Computed values

At the harmonic transition-state theory on RPBE//rev-vdW-DF2 level, the surface reaction Pt(CH₃)₂(CO)₂(ads) + H(ads) → Pt(CH₃)(CO)₂(ads) + CH₄(ads) on Pt(111) shows a log10 of the forward rate constant in s⁻¹ at 200 °C, per site at unit coverages of 4.4, a log10 of the forward rate constant in s⁻¹ at 300 °C, per site at unit coverages of 6.0 and a log10 of the forward rate constant in s⁻¹ at 400 °C, per site at unit coverages of 7.2.

According to harmonic transition-state theory on RPBE//rev-vdW-DF2, the reaction Ir(acac)3* → Ir(CH3C(O)CC(CH3)O)(acac)2* + H* on Ir(111) precovered with 3.1 C2H5 per nm² (1.61 nm² cell, acac: acetylacetonate) (remark: the barrier may be too high, as the path starts above the reactants' lowest state; may be too fast, as any rise to the separated fragments isn't counted; the reactant is unbound in this method, so this means little) has a log10(k_f/s⁻¹) at 200 °C of -1.1, a log10(k_f/s⁻¹) at 300 °C of 1.2 and a log10(k_f/s⁻¹) at 400 °C of 2.9.

At the harmonic transition-state theory on optB88-vdW//rev-vdW-DF2 level, the reaction Ru(CO)4* → Ru(CO)3* + CO* on Ru/Si-terminated CsCl-type RuSi(110) precovered with 5.1 Cl per nm² (surface cell area 0.97 nm²) (remark: the same calculation in rev-vdW-DF2 missed its lab check on clean surfaces' barriers; the layer rearranges into a higher form than its reference, and a lower one may exist; the barrier may be too high, as the path starts above the reactants' lowest state; the saddle has no imaginary mode on a rigid slab; may be too fast, as any rise to the separated fragments isn't counted) shows a log10(k_f/s⁻¹) at 200 °C of 4.1, a log10(k_f/s⁻¹) at 300 °C of 5.5 and a log10(k_f/s⁻¹) at 400 °C of 6.5.

At the harmonic transition-state theory on RPBE//rev-vdW-DF2 level, the reaction Si₂Cl₆* → 2 SiCl₃* on Si-terminated tetragonal MoSi₂(112) precovered with 4.8 I per nm² (surface cell area 1.24 nm²) (remark: the barrier may be too high, as the path starts above the reactants' lowest state; the surface itself rearranges; the layer rearranges into a higher form than its reference, and a lower one may exist; may be too fast, as any rise to the separated fragments isn't counted; the reactant is unbound in this method, so this means little) shows a log10(k_f/s⁻¹) at 200 °C of -44.4, a log10(k_f/s⁻¹) at 300 °C of -34.6 and a log10(k_f/s⁻¹) at 400 °C of -27.7.

At the harmonic transition-state theory on r²SCAN+rVV10//rev-vdW-DF2 level, the elementary step CH₃CCH₂* → CH₃C* + CH₂* over Al/Cu-terminated CuAl₂(101) (θ phase) (remark: the same calculation in rev-vdW-DF2 missed its lab check on barriers) shows a log10(k_f/s⁻¹) at 200 °C of -3.1, a log10(k_f/s⁻¹) at 300 °C of -0.4, a log10(k_f/s⁻¹) at 400 °C of 1.6 and a base-10 logarithm of the per-site reverse rate constant in s⁻¹ at 300 °C and unit coverages of 7.4.

At the harmonic transition-state theory on optB88-vdW//rev-vdW-DF2 level, the reaction Hf(CH3O)(MeCp)2(CH2)* → Hf(CH3O)(MeCp)2* + CH2* on Hf/N-terminated HfN(100) (remark: the same calculation in rev-vdW-DF2 missed its lab check on barriers; only an estimate, as no saddle converged) shows a log10(k_f/s⁻¹) at 200 °C of 0.4, a log10(k_f/s⁻¹) at 300 °C of 2.9, a log10(k_f/s⁻¹) at 400 °C of 4.6 and a base-10 logarithm of the per-site reverse rate constant in s⁻¹ at 300 °C and unit coverages of 6.7.

According to harmonic transition-state theory on RPBE//rev-vdW-DF2, the elementary step CH₃CH(CH₃)OH(ad) → CH₃CH(CH₂)OH(ad) + H(ad) on acac-modified Ru(0001) (ligand density 2.5 nm⁻²) (1.59 nm² cell, acac: acetylacetonate) (remark: may be too fast, as any rise to the separated fragments isn't counted; the reactant is unbound in this method, so this means little) has a log10(k_f/s⁻¹) at 200 °C of 3.0, a log10(k_f/s⁻¹) at 300 °C of 4.7 and a log10(k_f/s⁻¹) at 400 °C of 5.8.

At the harmonic transition-state theory on rev-vdW-DF2 level, the elementary step AlH(CH₃)₂Cl* + RuCl₃* → Al(CH₃)₂Cl* + RuHCl₃* on Al/Ru-terminated RuAl(110) (remark: this method missed its lab check on barriers; an earlier saddle may be higher) shows a log10 of the forward rate constant in s⁻¹ at 200 °C, per site at unit coverages of 12.7, a log10 of the forward rate constant in s⁻¹ at 300 °C, per site at unit coverages of 12.4, a log10 of the forward rate constant in s⁻¹ at 400 °C, per site at unit coverages of 12.3 and a base-10 logarithm of the per-site reverse rate constant in s⁻¹ at 300 °C and unit coverages of 6.9.

According to harmonic transition-state theory on rev-vdW-DF2, the reaction MoO(PhMe)* → MoO* + PhMe* on Mo(110) (remark: this method missed its lab check on barriers; an adsorbate's ring lies on the surface, and has nearly left its metal; the saddle has no imaginary mode on a rigid slab) has a log10(k_f/s⁻¹) at 200 °C of 3.3, a log10(k_f/s⁻¹) at 300 °C of 5.0 and a log10(k_f/s⁻¹) at 400 °C of 6.2.

At the harmonic transition-state theory on rev-vdW-DF2 level, the reaction Al(hfac)(CH3)2* → Al(CH3)2* + hfac* on Cu(111) (hfac: hexafluoroacetylacetonate) (remark: this method missed its lab check on barriers; only an estimate, as no saddle converged) shows a log10(k_f/s⁻¹) at 200 °C of -3.4, a log10(k_f/s⁻¹) at 300 °C of -0.6, a log10(k_f/s⁻¹) at 400 °C of 1.3, a base-10 logarithm of the per-site reverse rate constant in s⁻¹ at 300 °C and unit coverages of 8.5 and a log10 of the fraction of gas-phase collisions with the surface that lead to reaction at 300 °C of -13.4.

According to harmonic transition-state theory on r²SCAN+rVV10//rev-vdW-DF2, decomposition of surface-bound Ti(CH₂) to Ti* and CH₂* on Si/Ti-terminated Ti₅Si₃ (0001) (remark: the same calculation in rev-vdW-DF2 missed its lab check on barriers; run without spin, with rev-vdW-DF2's change with spin added; the program warned about an electronic state; the saddle has no imaginary mode on a rigid slab) has a log10(k_f/s⁻¹) at 200 °C of 12.0, a log10(k_f/s⁻¹) at 300 °C of 12.1, a log10(k_f/s⁻¹) at 400 °C of 12.2 and a base-10 logarithm of the per-site reverse rate constant in s⁻¹ at 300 °C and unit coverages of 9.8.

According to harmonic transition-state theory on rev-vdW-DF2, the reaction N2H4* → NH2NH* + H* on Rh(211) precovered with 1.7 acac per nm² (1.78 nm² cell, acac: acetylacetonate) (remark: this method missed its lab check on clean surfaces' barriers) has a log10(k_f/s⁻¹) at 200 °C of 6.6, a log10(k_f/s⁻¹) at 300 °C of 7.8, a log10(k_f/s⁻¹) at 400 °C of 8.7 and a base-10 logarithm of the per-site reverse rate constant in s⁻¹ at 300 °C and unit coverages of 5.3.

At the harmonic transition-state theory on optB88-vdW//rev-vdW-DF2 level, the reaction Al(C2H5)3Cl* + NiCl* → Al(C2H5)2Cl* + Ni(C2H5)Cl* on Al-terminated Ni2Al3(10-11) (remark: the same calculation in rev-vdW-DF2 missed its lab check on barriers) shows a log10 of the forward rate constant in s⁻¹ at 200 °C, per site at unit coverages of 0.3, a log10 of the forward rate constant in s⁻¹ at 300 °C, per site at unit coverages of 2.3, a log10 of the forward rate constant in s⁻¹ at 400 °C, per site at unit coverages of 3.8 and a base-10 logarithm of the per-site reverse rate constant in s⁻¹ at 300 °C and unit coverages of -1.5.

At the harmonic transition-state theory on optB88-vdW//rev-vdW-DF2 level, the reaction NiCl2* + SiCl3* → NiCl* + SiCl4* on Ni/Si-terminated NiSi(010) (axes b < a < c) (remark: the same calculation in rev-vdW-DF2 missed its lab check on barriers) shows a log10 of the forward rate constant in s⁻¹ at 200 °C, per site at unit coverages of 6.1, a log10 of the forward rate constant in s⁻¹ at 300 °C, per site at unit coverages of 7.4, a log10 of the forward rate constant in s⁻¹ at 400 °C, per site at unit coverages of 8.3 and a base-10 logarithm of the per-site reverse rate constant in s⁻¹ at 300 °C and unit coverages of 13.1.

At the harmonic transition-state theory on RPBE//rev-vdW-DF2 level, the reaction Ni(CH₂CHCH₂)₂* → Ni(CH₂CHCH₂)(CH₂CCH₂)* + H* on Ni-terminated δ-Ni₂Si(100) (b < a < c) with 22.9 Ni per nm² preadsorbed (surface cell area 1.05 nm²) (remark: close to its periodic image, so may depend on the cell's size; an adsorbed state may be short-lived; the program warned about an electronic state; only an estimate, as no saddle converged; may be too fast, as any rise to the separated fragments isn't counted) shows a log10(k_f/s⁻¹) at 200 °C of 3.0, a log10(k_f/s⁻¹) at 300 °C of 4.7 and a log10(k_f/s⁻¹) at 400 °C of 5.9.

At the harmonic transition-state theory on optB88-vdW//rev-vdW-DF2 level, the surface reaction AlI₄* → AlI₃* + I* on aluminum-terminated D023-ZrAl₃(110) (remark: the same calculation in rev-vdW-DF2 missed its lab check on barriers; no saddle, as the path falls straight to the products) shows a log10(k_f/s⁻¹) at 200 °C of 11.6, a log10(k_f/s⁻¹) at 300 °C of 11.8, a log10(k_f/s⁻¹) at 400 °C of 11.9 and a base-10 logarithm of the per-site reverse rate constant in s⁻¹ at 300 °C and unit coverages of 1.1.